First-principles data

[PBE] SrCu2O2 in I41/amd, -1% biaxial strain in the (110) plane: ΔE vs. the undeformed cell = 1.347 meV per atom, mean biaxial stress (tension positive) = -1.343 GPa
[MACE-MPA-0 (machine-learned potential)] α-Sn in Fd-3m, +1% biaxial strain in the (111) plane, other dimensions held: ΔE vs. the undeformed cell = 1.746 meV per atom, mean biaxial stress (tension positive) = 0.761 GPa
[PBE] KCl, (001) plane strained biaxially by -3.6% (remark: doubtful): ΔE vs. the undeformed cell = 13.36 meV per atom
[PBE] Ni₂TiHfSi₄ in #6, uniaxial strain ε = -2% along [100]: ΔE vs. the undeformed cell = 3.455 meV per atom, σ (uniaxial, tension positive) = -3.451 GPa
[PBEsol] Ti₂FeS₄ in #12, (001) plane strained biaxially by +2%: ΔE vs. the undeformed cell = 8.579 meV per atom, mean biaxial stress (tension positive) = 4.774 GPa
[r²SCAN] tetragonal SiS2 in I-42d, -1.5% biaxial strain in the (001) plane: ΔE vs. the undeformed cell = 0.902 meV per atom, mean biaxial stress (tension positive) = -0.385 GPa
[SevenNet-l3i5 (machine-learned potential)] AuAgZn2 in Fm-3m, +2.4% biaxial strain in the (001) plane: ΔE vs. the undeformed cell = -0.776 meV per atom, mean biaxial stress (tension positive) = -0.254 GPa
[GFN1-xTB (tight binding)] Ga₄SbAs₂P in #111, (001) plane strained biaxially by +3%: ΔE vs. the undeformed cell = 10.58 meV per atom, mean biaxial stress (tension positive) = 2.214 GPa
[LDA] ordered Si₀.₁₂₅Ge₀.₈₇₅ in #25, +1.5% shear deformation between [100] and [010]: ΔE vs. the undeformed cell = 0.654 meV per atom, τ_shear = 0.650 GPa
[CHGNet 0.3.0 (machine-learned potential)] Ni₆Nb₇ μ phase, ε_biax = +3% in the (0001) plane, all other strains zero: ΔE vs. the undeformed cell = 31.14 meV per atom, mean biaxial stress (tension positive) = 10.41 GPa
[PBE] CuPt-ordered GaAlAs2 in R3m, +2% biaxial strain in the (0001) plane: ΔE vs. the undeformed cell = 8.175 meV per atom, mean biaxial stress (tension positive) = 2.751 GPa
[PBEsol] ordered Al₀.₇₅Ga₀.₂₅P in #215, uniaxial strain ε = -0.75% along [001]: ΔE vs. the undeformed cell = 0.307 meV per atom, σ (uniaxial, tension positive) = -0.634 GPa